Calculated properties

Ta diffusion along the (20-21)[1-210] symmetric tilt grain boundary in hcp Ru; r2SCAN (remark: this method missed its lab check); E_seg relative to the most stable bulk Ru site (negative = bound) -0.53 eV